First-principles data

Formula & Symmetry & Case & Theory & Remark & Result & expt. \\
\hline
Br₂CaIRb & Pmma & +2.4% strain applied along the [001] axis & DFT-PBE & - & theoretical band-gap energy 3.39 eV & - \\
FeO₆Sr₂V & P4/mmm & at a pressure of 16 GPa & DFT-PBEsol & - & N(E) within ~0.2 eV of EF 0.242 states/eV per atom; spin polarization ratio near the Fermi energy -40.64 %; highest spin moment of any atom 2.325 μB & - \\
Al₂AsP & R3m & biaxial ε∥ = -1.2%, (0001) plane & DFT (LDA) & - & V/N 20.8 A^3/atom & - \\
MoS₄W & P6̄m2 & under +3.6% shear between [11̄00] and [0001] & GFN1-xTB (tight binding) & doubtful: it relaxed to a cell whose proportions differ from the given one's by over 8% & electron effective mass 0.85 m₀ & - \\
rutile HfO2 & P42/mnm & +3% biaxial strain in the (001) plane, other dimensions held & HSE06@PBE & - & theoretical band-gap energy 5.53 eV & unstrained HfO2 (phase not stated): band gap = 5.5 eV \\
Fe₂Ni₃Pt₃ & Cmmm & - & revPBE & - & magnetic moment per atom 1.22 μ_B/atom & - \\
EuGeN₂ & P3m1 & (0001) biaxial strain, ε∥ = +2%, ε⊥ = 0 & PET-OMat-S (machine-learned potential) & - & strain energy 6.494 meV/atom; average of the two in-plane principal stresses (tension taken as positive) 2.977 GPa & - \\
PSbSr & P4/nmm & - & LAK & - & V/N 30.1 A^3/atom & - \\